Simulation summary

r²SCAN+D3(BJ)+SOC run on Ba2ZnAl7 in P-4m2, no. 115, Ba-site K, 1-in-8 replacement (remark: doubtful) finished: substitution energy = 1.72 eV